{"formula": "GaIn3P3As", "sg": "Pm, monoclinic", "case": "(001)-plane biaxial strain: -1.5%", "xc": "PET-OMAD-S+D3(BJ) (machine-learned potential)", "remark": "without LO-TO splitting", "top zone-centre optical mode [cm-1]": 363}